Calculated properties

- ordered Hf₀.₇₅Zr₀.₂₅O₂ (P4̄2m): DFT-LDA electron effective mass 0.82 electron masses